r²SCAN+rVV10 run on otherwise hydrogen-covered germanium (110) surface, reaction B2H6(g) → BH3* + BH3(g) (dissociative adsorption) at two bonded surface atoms (bare Ge and bare Ge), in-plane supercell area 1.36 nm² (remark: the saddle covers only part of the step) finished: R(B-Ge) in the transition-state geometry, new bond = 2.32 angstrom, TS bond length of the B–B bond that is cleaved = 1.94 angstrom, R(B-H) in the transition-state geometry, shorter of the two bonds broken = 1.33 angstrom, TS bond length of the longer of the two B–H bonds that are cleaved = 1.85 angstrom, ν_i(TS), lower bound = 287 cm^-1
r²SCAN with HSE06 band edges run on rutile tin dioxide (space group P4_2/mnm), vanadium dopant on a Sn site (remark: such peaks were too low in GaN; this method missed its lab check on levels) finished: free-to-bound emission peak (radiative hole capture, initial q = 0) = 0.99 eV
PBEsol on r²SCAN+rVV10 geometries run on anatase-type TiO2 containing 1 oxygen vacancy and 2 Ti-site Ga for every 8 formula units, minimum-energy configuration among those examined, no residual stress, sp. gr. C2/m, anatase parent-cell axes (a ≤ b) (remark: this method missed its lab check; the anatase cell is probably only metastable) finished: high-frequency dielectric constant along a = 5.70, high-frequency dielectric constant along b = 5.12, optical dielectric constant along the c axis = 5.29
transition-state theory on rev-vdW-DF2//r²SCAN+rVV10 run on amorphous SiO2 with 4.1 OH per 100 Å² of surface, reaction Ru(PhEt)(Et-chd) → Ru(PhEt)* + Et-chd (with further changes of bonds; Ru(PhEt)(Et-chd) = (1-ethyl-1,4-cyclohexadiene)(ethylbenzene)ruthenium), 10 Pa gas pressure, 1.45 nm² cell (remark: this method missed its lab check on sticking probabilities; a higher saddle may lie on the way; a lower path may exist; one patch of a glass that a learned potential made; other bonds change too; the adsorbed and transition states count from slightly different forms of the surface; the products lie above the transition state; the slab has a lower form) finished: E_a(from adsorbed state, 250 °C) in the Arrhenius rate law = 1.40 eV, base-10 logarithm of the unimolecular rate constant from the adsorbed state in s⁻¹ at 250 °C = -0.8
B3LYP-D4/C-PCM run on second transition state in the aqueous cleavage of the Ga-P bond of Ga(OH)2(H2O)-PH2 (a cluster model of GaP) by acid hydrolysis with H3O⁺, 6 further explicit waters, etchant at 1 mol/L, hydrolysis; at this point: Ga-P breaks finished: Ga–P(leaving group) distance = 3.059 angstrom, magnitude of the unstable-mode frequency = 35 cm^-1
r²SCAN on r²SCAN+rVV10 geometries run on hydroxylated α-Al2O3(0001), with 15.3 bridging OH per nm², adsorbed product of the step O-H* + AlMe3 → O-AlMe2* + CH4, coverage 0.73 per nm² (remark: the product may have lower forms) finished: vacuum level with the adsorbate relative to that of the adsorbate-free surface = 0.88 eV
detailed balance with unit sticking on rev-vdW-DF2 run on AlCl2I adsorbed on IrAl(110) exposing both Al and Ir atoms (remark: this method missed its lab check on binding energies) finished: log10 of the desorption rate constant in s⁻¹ at 200 °C = -11.0, log10 of the desorption rate constant in s⁻¹ at 300 °C = -6.2, log10 of the desorption rate constant in s⁻¹ at 400 °C = -2.8
r²SCAN-D4//ωB97X-D3(BJ) run on gaseous GaS⁺, triplet, cation of: gallium monosulfide (remark: the singlet is spin-contaminated, so the true gap is probably about twice this) finished: ΔE_elec(singlet − triplet) = 0.19 eV
LAK on r²SCAN geometries run on amorphous In-Ga-Zn-O (In:Ga:Zn = 1:1:2), Zn atom (bonded to 5 O; 3.51 Å from the defect) at an O vacancy (charge +2; the missing O was bonded to 2 In and 2 Zn; nearest metals Zn at 2.0 Å, In at 2.4 Å, In at 2.4 Å, Zn at 3.0 Å and Ga at 3.4 Å) (remark: such values missed their lab check; a learned potential made the glass; includes a lasting rearrangement of the glass) finished: ⁶⁷Zn NQCC (C_Q) = -21.2 MHz
r²SCAN on r²SCAN+rVV10 geometries run on bare (0001)-oriented ruthenium surface, adsorbed product of the step TiCl2* → TiCl* + Cl* (earlier: TiCl4 dissociates at its bond to Cl, then the fragment gives Cl to the face), adsorbed at a surface density of 0.99 × 10¹⁴ per cm² (remark: the product may have lower forms) finished: work function after adsorption = 5.43 eV
rev-vdW-DF2 run on the reaction AlH(CH3)2F* + RhF5* → Rh(CH3)F5* + AlH(CH3)F* on Al/Rh-terminated RhAl(110) (remark: this method missed its lab check; a pose with a barely broken bond is lower; only an estimate, as no saddle converged) finished: activation barrier from reactants adsorbed at infinite separation = 0.86 eV
r²SCAN-D4//ωB97X-D3(BJ) run on gas-phase dissociative electron attachment e⁻ + Ru(allyl)2(CO)2 → Ru(allyl)(CO)2 + allyl⁻ (remark: not checked against measurements) finished: thermochemical threshold at 0 K = 1.88 eV
DD-PBE0 on HSE06 geometries run on 4H-silicon carbide, N-H pair (N(i)–H(i)), 4H polytype, charge +1, spin 1/2, about Cs symmetry, nucleus: C with 4 Si at 1.84 to 1.91 Å, 2.7 Å from the atom with the most spin, mean of 2 alike finished: ¹³C isotropic hyperfine parameter a_iso = 14.8 MHz, ¹³C anisotropic hyperfine parameter b (A∥ = a + 2b) = 3.28 MHz, site spin magnetisation (Voronoi-cell integration) = 0.028 electrons
PBEsol on rescaled r²SCAN geometries run on CuAl2 (space group I4/mcm), free-standing 3.96 nm thick (110) film, 37 atomic layers, both faces Al-terminated and cut 1.35 Å above the next Al layer, 300 K, current along [001] (remark: not checked against measurements) finished: ballistic Landauer conductance per unit width at μ − E_F = -0.2 eV = 42.1 G₀/nm, ballistic Landauer conductance per unit width at μ − E_F = -0.1 eV = 43.4 G₀/nm, ballistic Landauer conductance per unit width at μ − E_F = +0.1 eV = 45.0 G₀/nm, ballistic Landauer conductance per unit width at μ − E_F = +0.2 eV = 44.7 G₀/nm
PBE0-D3(BJ) run on gas-phase reaction CH3CH(CH3)NH2 → CH3CHCH2 + NH3 (remark: not checked against measurements) finished: enthalpy of reaction at 298 K = 72.6 kJ mol⁻¹, entropy change of the reaction at 298 K and 1 bar = 157 J/(mol K)
rev-vdW-DF2 run on the reaction Mo(OH)* → MoO* + H* on Mo/N-terminated β-Mo2N(001) (remark: this method missed its lab check) finished: E_TS − E_IS, with the adsorbed reactant as initial state = 1.09 eV
HISS run on N on O's site in amorphous In-Ga-Zn oxide (In:Ga:Zn = 2:1:1), at an O site originally bonded to Zn at 1.97 Å, In at 2.16 Å, In at 2.18 Å, In at 2.26 Å (remark: a learned potential made the glass; not checked against measurements, and a related check on crystals missed; a single hole may be bound too weakly; one site in one model) finished: effective correlation energy U_eff = 0.23 eV
HISS + one-dimensional multiphonon theory with HSE06 coupling run on monoclinic HfO2 (space group P21/c), interstitial C, net spin 1 μB at charge +1 and 0 μB at charge 0 (remark: near or past the s-wave limit, so it only shows fast capture; such values missed their lab check badly, and real capture can be far faster) finished: direct multiphonon-emission cross section for conduction-band electron capture at 300 K, q = +1 = 1.7e-14 cm²
ωB97M-V//ωB97X-D3(BJ) run on gaseous Si(CH2tBu)Cl3, name: trichloro(neopentyl)silane finished: C 2p character of the vertically ionized orbital = 56 %, Cl 3p character of the vertically ionized orbital = 28 %, H 1s character of the vertically ionized orbital = 8 %, r_rms of the orbital vacated on vertical ionisation = 2.4 angstrom
r²SCAN + Boltzmann transport with a constant mean free path run on Pd5CdSe (space group P4/mmm), r²SCAN geometry (remark: not checked against measurements) finished: [ρ(B) − ρ(0)]/ρ(0) (orbital, B ⊥ J, mean of three axes, Bλ = 100 T nm) = 1.7 %, [ρ(B) − ρ(0)]/ρ(0) (orbital, B ⊥ J, mean of three axes, Bλ = 1000 T nm) = 43 %, longitudinal orbital MR (three-axis average, field × mean free path = 100 T nm) = 0.61 %, longitudinal orbital MR (three-axis average, field × mean free path = 1000 T nm) = 16 %
PBEsol run on magnesium and tantalum co-doped zinc blende AlN, 25 at.% Mg and 12.5 at.% Ta on the cation sublattice, zero pressure, one Al30Mg12Ta6N48 SQS (remark: the same calculation in HSE06 missed its lab check) finished: theoretical electronic band gap (counting any defect levels) = 1.21 eV
harmonic transition-state theory on r²SCAN+rVV10//rev-vdW-DF2 run on CHCN* dissociation to CH* + CN* on RuAl(100)-Al (remark: the same calculation in rev-vdW-DF2 missed its lab check on barriers) finished: log10(k_1/s⁻¹), forward step, T = 200 °C = -6.9, log10(k_1/s⁻¹), forward step, T = 300 °C = -3.5, log10(k_1/s⁻¹), forward step, T = 400 °C = -1.1, log10 of the backward rate constant in site⁻¹ s⁻¹ at 300 °C and unit coverages = 4.0
r2SCAN run on amorphous In-Ga oxide (In:Ga = 1:1), hydroxyl's O at interstitial H (charge +1) (remark: such values missed their lab check; a learned potential made the glass; some sites include a lasting rearrangement of the glass) finished: size of the quadrupole coupling C_Q of ¹⁷O (mean over the 3 sites where it's bonded to 3 In) = 5.31 MHz, mean magnitude of the ¹⁷O quadrupolar coupling constant C_Q over the 4 sites coordinated by 1 In and 1 Ga = 5.60 MHz
HSE06 (partly with r²SCAN force constants) + T-matrix and Boltzmann transport run on wurtzite AlN (space group P63mc), Ir on Al's site, charge +2, no free-carrier scattering, averaged over directions (remark: the same calculation in r2SCAN missed its lab check on dopants that give free carriers; the defect's scattering is probably a little low; from a small supercell, whose images affect the defect strongly) finished: defect density threshold for 10% suppression of κ_ph at T = 300 K = 1.3e+18 cm^-3, defect density threshold for 50% suppression of κ_ph at T = 300 K = 3e+19 cm^-3
r2SCAN run on silicon (space group Fd-3m), Lomer edge dislocation with an Cl interstitial, Burgers vector 1/2⟨110⟩, line along ⟨110⟩, glide plane (001), core structure: 5/7 ring, one defect per 15.4 Å of line (remark: this method missed its lab check; the crystal between the cell's cores is strongly sheared) finished: binding energy to the dislocation in charge state +1 (positive = attractive) = 2.63 eV
rev-vdW-DF2 run on reaction BF* + H* → HF* + B* on W(110) (remark: this method missed its lab check; only an estimate, as no saddle converged) finished: activation barrier from reactants adsorbed at infinite separation = 2.51 eV
PBEsol on HSE06 geometries run on sinoite (disilicon dinitride oxide), H-O pair (H(i)–O(N)), charge +1, spin 1/2, about C1 symmetry, nucleus: O with 3 Si at 1.77 to 1.80 Å, part of the defect, 2.9 Å from the atom with the most spin (remark: this charge is never the stable one) finished: ¹⁷O isotropic hyperfine coupling constant = -0.38 MHz, uniaxial hyperfine constant b of the oxygen-17 nucleus (A∥ = a + 2b) = -0.71 MHz, ¹⁷O quadrupole coupling constant = 6.25 MHz, site spin magnetisation (Voronoi-cell integration) = 0.004 electrons
binary-encounter-Bethe (BEB) theory on Hartree-Fock orbitals with an ωB97M-V threshold run on gaseous Si(OMe)3(OEt), name: ethoxytrimethoxysilane (remark: not checked against measurements) finished: σ_ion (total, electron impact, 12 eV) = 0.150 Å², σ_ion (total, electron impact, 15 eV) = 1.40 Å², σ_ion (total, electron impact, 20 eV) = 5.25 Å², σ_ion (total, electron impact, 30 eV) = 12.3 Å², σ_ion (total, electron impact, 50 eV) = 19.0 Å², σ_ion (total, electron impact, 70 eV) = 21.0 Å²
PBE0-D3(BJ)//ωB97X-D3(BJ) run on gas-phase ion-pair formation e⁻ + GaMe(tBu) → GaMe⁺ + tBu⁻ + e⁻ (remark: not checked against measurements) finished: thermochemical threshold at 0 K = 8.89 eV
LDA run on wurtzite AlN containing 16.7 at.% yttrium relative to total cations, (0001) film under 0% biaxial strain, one quasirandom Al40Y8N48 supercell, lowest of the unconstrained polarization-reversal paths found, 48 f.u. reversed (remark: not checked against measurements) finished: switching barrier E_b = 64.3 meV per formula unit
r²SCAN+rVV10//rev-vdW-DF2 run on the reaction SiH3Cl* → SiH2Cl* + H* on Si-terminated TaSi2(10-12) (remark: the same calculation in rev-vdW-DF2 missed its lab check; it probably has a faster way to split) finished: E_TS − E_IS, with the adsorbed reactant as initial state = 0.05 eV, transition-state energy referenced to the vapor-phase reactant = -0.98 eV
HSE06 run on zinc-blende GeSi (space group F-43m), interstitial Mg (remark: a lower state may be missing; a further charge may be stable; this method missed its lab check) finished: most positive thermodynamically stable charge state = 2 e, lowest value of q among the stable charge states = 0.00 e